First-principles data

Mo1 N6 W5 (P3m1)
functional: GGA-PBEsol
lowest ω_opt(Γ) (< 0 if imaginary): 32.63 cm^-1
ρ_ph(300 K) in the ab plane: 61.63 μΩ-cm
ρ_ph(300 K) along c: 39.47 μΩ-cm
λ: 1.205
electronic mean free path at T = 300 K: 2.008 nm

In1 P1 Si1 (R3m)
functional: GGA-PBEsol
lowest ω_opt(Γ) (< 0 if imaginary): 45.79 cm^-1
isotropic average of the lattice thermal conductivity tensor at 300 K: 32.28 W/m·K
lattice thermal conductivity κ_⊥ (normal to c) at 300 K: 35.50 W/m·K
c-axis lattice thermal conductivity at 300 K: 25.85 W/m·K
average lattice thermal conductivity of the isotopically pure crystal at 300 K: 32.68 W/m·K

Co1 Ge1 Mn2 (F-43m), [110]–[001] shear strain: +3%
functional: MACE-MPA-0 (machine-learned potential)
lowest ω_opt(Γ) (< 0 if imaginary): 195.5 cm^-1

Ti2TaMo3 (Cmmm), +2% uniaxial strain along [100], other dimensions held
functional: GGA-PBEsol
lowest ω_opt(Γ) (< 0 if imaginary): 119.0 cm^-1